Simulation summary

formula, symmetry, system, theory, calculated E_gap [eV]
MgB2GeN4, I-42m, +2.4% uniaxial strain along [100], HSE06 hybrid DFT, 4.34